First-principles data

We ran HSE06-D3(BJ)//r2SCAN+rVV10 on the reaction O-H* + O-La(OH)2* → (O)2La(OH)* + H2O (condensation; following O-H* + LaCp3 → O-La(C5H5)2* + CpH and then O-La(C5H5)2* + H2O → O-La(C5H5)(OH)* + CpH and then O-La(C5H5)(OH)* + H2O → O-La(OH)2* + CpH; the grafted La is bonded to two O and three OH of the surface) on a-SiO₂ at a surface coverage of 4.1 OH/nm² (cell area 1.45 nm²) (remark: not checked against measurements; one patch of a glass that a learned potential made; other bonds change too) and found that its E_des of the gas-phase product is 0.91 eV.